Simulation summary

Formula	Space group	Theory	Calculated lowest direct bandgap [eV]	Calculated Eg (with SOC) [eV]	Calculated minimum vertical band gap in the presence of SOC [eV]
Tl2PbThS4	P2/m	HSE	2.17	1.45	1.80